GeSiO4(001) surface (space group P2/c), t_film = 9.3 Å by PBE => EA 4.31 eV
yttrium scandium nitride YSc4N5 (space group I4/m), (001)-oriented surface, t_film = 6.9 Å by PBE => EA 3.14 eV